fluorite-type germanium(IV) oxide was studied in WC (remark: doubtful), where its density of electronic states g(E) within roughly 0.2 eV on either side of the Fermi level equals 0.044 states/eV per atom. Within r2SCAN, palladium (Pd) is found to have a density of electronic states g(E) within roughly 0.2 eV on either side of the Fermi level of 2.062 states/eV per atom and an average Fermi velocity of 2.894 10⁵ m/s.